DFT results

FeB2 (iron diboride) [Pnma, orthorhombic], (010) in-plane biaxial strain of +2%, no out-of-plane cell relaxation
functional: DFT (r2SCAN)
strain-induced change in total energy: 12.96 meV atom⁻¹
mean in-plane normal stress in the tension-positive convention: 14.16 GPa

Fe2CoNi [P4/mmm]
functional: EAM (force field)
Voigt–Reuss–Hill shear modulus: 46.57 GPa
E_VRH: 125.8 GPa
stiffness matrix element C11: 252.9 GPa
stiffness matrix element C12: 39.76 GPa
stiffness matrix element C13: 128.4 GPa
stiffness matrix element C33: 167.8 GPa

As1 Ga4 P1 Sb2 [P1, triclinic], P1-ordered, unlike-pair fraction 54%
functional: DFT (PBE)
density: 5.037 g cm⁻³
average nearest-neighbor distance ⟨d_NN⟩: 2.492 Å
lattice parameter a: 7.232 Å
unit-cell parameter b: 8.372 Å
c-axis lattice parameter: 8.378 Å

Al1 O6 Sb2 Ti1 [Pmm2, orthorhombic], external pressure of 7.5 GPa
functional: PET-OMat-S (machine-learned potential)
V/N: 11.7 Å³/atom

Li2TaAsO6 [R-3]
functional: DFT (PBEsol)
lowest q = 0 optical phonon frequency ν_opt (minus sign if imaginary): 85.29 cm^-1

RuCoSi4 [P4/mmm]
functional: SCAN
remark: doubtful: it includes the strain energy of another functional's geometry
formation energy: -0.34 eV atom⁻¹

B2 N1 P1 [R3m, rhombohedral]
functional: PET-MAD-S 1.6 (machine-learned potential)
remark: without LO-TO splitting
highest optical phonon frequency at Γ: 1010 cm^-1

Ti3Co3Ge2Si [P-62m]
functional: MACE-MPA-0 (machine-learned potential)
Voigt–Reuss–Hill shear modulus: 71.10 GPa
E_VRH: 188.7 GPa
stiffness matrix element C11: 256.7 GPa
stiffness matrix element C12: 119.3 GPa
stiffness matrix element C13: 162.7 GPa
stiffness matrix element C33: 237.0 GPa